DFT (PBEsol) predicts that ordered Sn<sub>0.25</sub>Si<sub>0.75</sub> in P-4m2 (at 2 GPa) has a lowest zone-center optical phonon frequency (negative if imaginary) of 80.54 1/cm.